Calculated properties

crystal & case & method & remark & binding energy E$_{b}$ of the hafnium 4f7/2 level with respect to the vacuum level of the surface without adsorbates (calibrated to one measured line) [eV] \\
\hline
hydroxylated monoclinic HfO$_{2}$(-111) surface (2.3 terminal OH/nm², 2.3 bridging OH/nm²) & surface Hf atom (bonded to 6 O, and to Cl of the adsorbate; 1.6 Å below the adsorbate-free surface's top heavy atom; one of 2 alike) beside intact adsorbed TaCl5, coverage = 0.76/nm2 & PBEsol ΔSCF on r²SCAN+rVV10 geometries & its lab check passed, but had no case like this; its calibration, in a metal, may not carry over; a bond of the surface opens; less sure for a transition metal in a compound & 21.15 \\